Calculated properties

formula  symmetry  case  functional  remark  result
Ga2NP  Pmc21  (110) slab, 9.1-Å-thick slab  DFT (PBEsol)  -  EA 4.01 eV
Ga2PAs  -  (110) slab, ≈10 Å thick, As → N substitution at the outermost As sites  DFT (r2SCAN)  doubtful: the cells may differ in a second way, such as a distortion that only some of them made, so their differences needn't come from the stated change  ionization potential (IP) 4.80 eV
Rb4CaBr6 (rubidium calcium bromide)  R-3c  neutral missing Ca atom (V_Ca), 44-atom supercell  hybrid DFT (HSE06)  -  net spin magnetisation per cell 2 μB
BaCd2N2 (barium cadmium nitride)  P-3m1  -  DFT (r2SCAN)  -  V/N 18.0 Å^3/atom
MgZrSb2  P-3m1  (10-10) surface, 3.5 Å film  DFT (PBEsol)  -  surface formation energy 0.99 J/m²
ScZrPSe  R3m  (11-20) surface, 7.3 Å film  v2-sregTM  -  vacuum work function 3.64 eV
BaRuO4F  C2/m  neutral missing F atom (V_F), 28-atom supercell  HISS  doubtful: the cells may be in different spin or electronic states, so their differences needn't come from the stated change  calculated width of the largest electronic gap close to E_F 0.912 eV; calculated HOMO-LUMO gap 0.000 eV; maximum local spin moment 0.803 μB
Hg2ZnTe3  I-4m2  Sb substituting for Te (next to 4 Hg), 1 in 15  DFT-LDA  doubtful: it includes the strain energy of another functional's geometry  substitutional energy 0.89 eV
Cs2LuAgCl6 (cesium lutetium silver chloride)  Fm-3m  -  MS0  -  calculated width of the largest electronic gap close to E_F 4.097 eV; calculated HOMO-LUMO gap 4.097 eV
intermetallic NbW2Mo  -  (010) slab, around 9 Å in thickness, indices relative to the ordered structure's axes, outermost Mo exchanged for V  hybrid DFT (HSE06)  -  calculated bandgap 0.00 eV
AsPTe3  C2/m  -  PET-MAD-S 1.6+D3(BJ) (machine-learned potential)  -  V/N 26.9 Å^3/atom
CaMnF6 (calcium manganese fluoride)  R-3  Sn atom occupying a Ca lattice site (Sn_Ca), substituted fraction x = 1/4  mBEEF  -  net spin magnetisation per cell 14 μB; maximum local spin moment 3.420 μB
La4Ti3O12  R-3  In substituting for Ti (site 2 of 2), 1 in 6  r²SCAN+D3(BJ)  -  net spin magnetisation per cell 1 μB; maximum local spin moment 0.288 μB
SrCuSeF  P4/nmm  Na substituting for Sr, 25% Na  TPSSh  -  calculated HOMO-LUMO gap 0.000 eV
Li4Zn2SiGeS8  C2  -  DFT (PBEsol)  -  E_form -0.97 eV/atom
Ag2Cu3  I4/mmm  (101) surface, 8.2 Å film  MS0  doubtful: it includes the strain energy of another functional's geometry  surface formation energy 1.37 J/m²
W3B2  P4/mbm  P substituting for B, 1 in 12  DFT (r2SCAN)  -  length of lattice vector a 6.071 Å; lattice constant c 3.172 Å; mean dopant–nearest-neighbour distance 2.204 Å; relative change in mean atomic volume 1.842 %
hcp Au  P63/mmc  substitutional Cu dopant (Cu_Au), substituted fraction x = 1/36  MACE-MPA-0 (machine-learned potential)  -  substitutional energy 0.01 eV
Zr10Si7  P-31m  neutral C interstitial, 34-atom cell  r²SCAN+D3(BJ)  -  DOS within ~0.4 eV of E_F 0.559 states/eV per atom
Pb2CdSeTe2  Imm2  (010) surface, 12.4 Å film  DFT (PBEsol)  -  surface formation energy 0.18 J/m²
intermetallic VMnRuZn  F-43m  (110) slab, 6.2-Å-thick slab  MACE-MPA-0 (machine-learned potential)  -  surface formation energy 1.79 J/m²
intermetallic Ta2W5  C2/m  -  vdW-DF-cx  -  DOS within ~0.4 eV of E_F 0.432 states/eV per atom
MgZr3Pt2PdAl2  Amm2  (110) slab, 6.9-Å-thick slab  DFT (PBEsol)  -  vacuum work function 3.69 eV
YBiO2F2  P-4m2  neutral missing Bi atom (V_Bi), 24-atom supercell  DD-RSH-CAM  -  calculated width of the largest electronic gap close to E_F 2.795 eV; net spin magnetisation per cell 1 μB; maximum local spin moment 0.104 μB